B3LYP-D4/C-PCM with no outer waters gives the [Au(C2H3N3)(H2O)]⁺ cation in water (linear, singlet, ligand bound by 1 ring N, protonated at ring N; ligand, in any protonation state: 1,2,4-triazole) an internuclear distance between the most positively charged H and the O bonded to it of 0.975 angstrom, a zero-point energy of 229.2 kJ/mol and a ligancy of Au of 2.
transition-state theory on r2SCAN+rVV10 gives the reaction O-H* + MoO2Br2 → O-MoO2Br* + HBr on amorphous Ta2O5 surface with an OH density of 4.7 nm⁻² (1.27 nm² surface unit cell, gas-phase pressure of 10 Pa) (remark: this method missed its lab check on sticking probabilities; a lower path may exist; one patch of a glass that a learned potential made; the slab has a lower form; with estimated vibrations) a log10 of the reactive uptake coefficient at 250 °C of 0.0.
vdW-DF2 predicts that N2 on O-precovered Ir(111) (quarter monolayer, fcc hollows, 2×2 periodicity) (non-dissociative adsorption, θ = 0.98 nm⁻²) (remark: not checked against measurements) has an adsorption energy E_ads (negative = exothermic) of -0.35 eV.
ωB97M-V/C-PCM//B3LYP-D4 predicts that the aqueous cleavage of the Si-O bond of SiH2(SiH3)-OH (a cluster model of silicon) by H3PO4 (3 further explicit waters, etchant at 1 mol/L, associative path) (remark: this method missed its lab check; no saddle was found, so a constrained structure stands in for it) has a Gibbs free energy of TS2 (Si–O bond cleavage) relative to the separated reactants at 25 °C of 28.4 kJ/mol.